Computed values

When the reaction O-H* + Mo(MeCp)(CO)2(NO) → O-Mo(CO)2(NO)* + MeCpH (Mo(MeCp)(CO)2(NO) = dicarbonyl(methylcyclopentadienyl)(nitrosyl)molybdenum) at a full inhibitor layer of aniline (bound by aniline + OH* → C6H6N* + H2O; 4.5 per nm²), less one molecule per cell, on OH-terminated amorphous Al<sub>2</sub>O<sub>3</sub> (7.2 OH nm⁻²) (in-plane cell area 1.11 nm²) is calculated with optB88-vdW//r²SCAN+rVV10 (remark: not checked against measurements; from a constrained structure, not a true saddle; one patch of a glass that a learned potential made; the slab has a lower form), the apparent activation energy relative to the separated reactants is 4.15 eV, the surface reaction barrier starting from the adsorbed state is 4.98 eV and the ΔE<sub>TS</sub>, inhibited minus uninhibited surface, each at its best site is 4.16 eV.